HSE06+SOC run on AlLaO6Te [P-31c, No. 163], conduction-band electrons finished: Seebeck coefficient S at T = 300 K and doping concentration 1e+18 cm⁻³ = -432 μV K⁻¹, Seebeck coefficient S at T = 300 K and doping concentration 1e+19 cm⁻³ = -240 μV K⁻¹, Seebeck coefficient S at T = 300 K and doping concentration 1e+20 cm⁻³ = -91 μV K⁻¹, Seebeck coefficient S at T = 300 K and doping concentration 1e+21 cm⁻³ = -28 μV K⁻¹
HSE06+SOC run on Ag2CdS2Se2Si [Fmm2, No. 42], p-type conduction finished: Seebeck coefficient S at T = 300 K and doping concentration 1e+18 cm⁻³ = 542 μV K⁻¹, Seebeck coefficient S at T = 300 K and doping concentration 1e+19 cm⁻³ = 346 μV K⁻¹, Seebeck coefficient S at T = 300 K and doping concentration 1e+20 cm⁻³ = 168 μV K⁻¹, Seebeck coefficient S at T = 300 K and doping concentration 1e+21 cm⁻³ = 55 μV K⁻¹
DFT-r2SCAN run on MgGeP2 [P-4m2] finished: highest electromechanical coupling k² in the thickness-shear mode = 0.2 %, maximum effective transverse piezoelectric coefficient e31,f = 0.11 C/m2, maximum piezoelectric energy-harvesting figure of merit (FOM) = 0.12 GPa
DFT-r2SCAN run on RuSbS [P21/c] finished: Ru-projected mean phonon frequency = 211 cm^-1, Sb-projected mean phonon frequency = 156 cm^-1, S-projected mean phonon frequency = 321 cm^-1
DFT-r2SCAN run on La5Sn3 [P6_3/mcm, No. 193] finished: one-dimensional r.m.s. amplitude of vibration of lanthanum atoms at 0 K = 0.042 angstrom, one-dimensional r.m.s. amplitude of vibration of tin atoms at 0 K = 0.041 angstrom
r2SCAN+SOC run on AsPdTb [Pnma, No. 62] (remark: The undoped crystal's own electrons and holes change the coefficient by 10 μV/K or more up to 10¹⁹ per cm³ at 300 K, up to 10²⁰ at 600 K and up to 10²⁰ at 900 K, and the second set's often at heavier doping and lower temperature too. Those values, of which some even have their sign reversed, hang on the overlap, and on giving electrons and holes the same relaxation time. r2SCAN can close a real gap. In the DFT code and without spin-orbit coupling, HSE06 gives these bands no gap) finished: intrinsic c-axis thermopower at 300 K = -73 μV K⁻¹, intrinsic c-axis thermopower at 600 K = -70 μV K⁻¹, intrinsic c-axis thermopower at 900 K = -75 μV K⁻¹
r2SCAN+U run on F5Fe3O [C2/m, No. 12] finished: rms displacement of Fe along the a axis at 298 K = 0.078 angstrom, r.m.s. amplitude of vibration of iron parallel to the b axis at 298 K = 0.081 angstrom, rms vibrational amplitude of iron in the c direction at 298 K = 0.080 angstrom, rms displacement of O along the a axis at 298 K = 0.077 angstrom, r.m.s. amplitude of vibration of oxygen parallel to the b axis at 298 K = 0.117 angstrom, rms vibrational amplitude of oxygen in the c direction at 298 K = 0.074 angstrom
DFT-HSE06 run on AsNaNiO4 [R-3, No. 148] finished: high-frequency dielectric constant = 2.81, n = 1.68, optical anisotropy Δn = 0.093, sub-gap reflectivity R = 0.064, electronic polarizability volume = 8.42 Å³ per formula unit
r2SCAN+rVV10 run on Sb2AsSe2 [C2/m] finished: mean on-site force constant Φii of Sb = 104 N/m, mean on-site force constant Φii of As = 128 N/m, mean on-site force constant Φii of Se = 90 N/m
DFT-r2SCAN run on BaCrO4 [P2_1/c, No. 14] finished: high-frequency dielectric constant = 3.33, ionic part of the relative permittivity = 5.57, n = 1.82, optical anisotropy Δn = 0.081, sub-gap reflectivity R = 0.085, electronic polarizability volume = 10.1 Å³ per formula unit [expt.: BaCrO4 (hashemite, Pnma): refractive index = 1.96 (at 589 nm, orthorhombic)]
DFT-r2SCAN run on Cr2K2O8Sr [R-3m, No. 166] finished: E_hull = 0.0 meV per atom, cohesive energy = 4.90 eV atom⁻¹, density = 3.41 g/cm3
r2SCAN+U run on Co3Ni2O8 [P-1, No. 2] finished: rms displacement of Ni along the a axis at 298 K = 0.070 angstrom, r.m.s. amplitude of vibration of nickel parallel to the b axis at 298 K = 0.060 angstrom, rms vibrational amplitude of nickel in the c direction at 298 K = 0.061 angstrom, rms displacement of Co along the a axis at 298 K = 0.052 angstrom, r.m.s. amplitude of vibration of cobalt parallel to the b axis at 298 K = 0.057 angstrom, rms vibrational amplitude of cobalt in the c direction at 298 K = 0.057 angstrom
DFT-r2SCAN run on Pd4Sb4Ti3 [I-42m, No. 121] finished: dimensionless Fröhlich coupling strength for electrons = 0.213, electron polaron stabilization energy = 6.3 meV, polaron-renormalized electron effective mass = 1.8 m_0, αh = 0.175, hole polaron binding energy = 5.1 meV, hole polaron effective mass = 0.90 m_0
DFT-r2SCAN run on B2HoRu3 [P6/mmm, No. 191] finished: plasma frequency ωp = 4.6 eV, rms electron speed at EF = 0.42 ×10⁶ m/s, logarithmic average phonon frequency ω_log = 13 meV, coupling-weighted RMS phonon energy = 23 meV, λ⟨(ħω)²⟩ = 390 meV², phonon energy at which the cumulative electron-phonon coupling λ(ω) reaches half its total = 15 meV
DFT-r2SCAN run on BZr2 [R-3m, No. 166] finished: superconducting energy gap = 0.24 meV, relative width of the superconducting gap distribution = 75 %, superconducting London penetration depth = 66 nm, coherence length ξ = 230 nm, electronic heat capacity coefficient renormalised by electron-phonon coupling = 5.7 mJ/(K² mol of formula units), total DOS at the Fermi level (both spins) = 0.52 per eV per atom
DFT-HSE06 run on CaNa2O12P4 [P4/nbm, No. 125] finished: high-frequency dielectric constant = 2.45, n = 1.56, optical anisotropy Δn = 0.043, sub-gap reflectivity R = 0.048, electronic polarizability volume = 17.9 Å³ per formula unit